Simulation summary

With rev-vdW-DF2, we obtain for Al(CH3) on the (110) surface of molybdenum a shortest bond from adsorbate Al to surface Mo of 2.65 Å, a Al-C bond length within the adsorbate of 1.96 Å and a C-H bond length within the adsorbate of 1.10 Å.